Simulation summary

compound  space group  method  average distance from the Mo site to its 4 nearest neighbors [Å]
NbMoTi4Si2C8  Pm  r2SCAN meta-GGA  1.998